First-principles data

At the r²SCAN with HSE06 band edges level, Ta on the Al site (Ta_Al) in ordered Ga₀.₂₅Al₀.₇₅P (P4̄3m) (ordered alloy) (remark: such peaks were too low in GaN) shows an emission peak energy for radiative hole capture in charge state 0 of 1.16 eV. According to r²SCAN+rVV10 with HSE06 band edges, Ir on the Al site (Ir_Al) in ordered In₀.₇₅Al₀.₂₅As (P4̄3m) (ordered alloy) (remark: such peaks were too low in GaN) has an emission peak energy for radiative hole capture in charge state 0 of 0.56 eV. At the r²SCAN with HSE06 band edges level, C on the Se site (C_Se) in ordered Mg₀.₂₅Zn₀.₇₅Se (P4̄3m) (ordered alloy) (remark: such peaks were too low in GaN) shows an emission peak energy for radiative hole capture in charge state -2 of 1.51 eV. According to r²SCAN with HSE06 band edges, Li on C's site in Si2CN4 (Aea2) (remark: such peaks were too low in GaN) has a peak photon energy emitted if electron capture by the +1 charge state is radiative of 1.45 eV.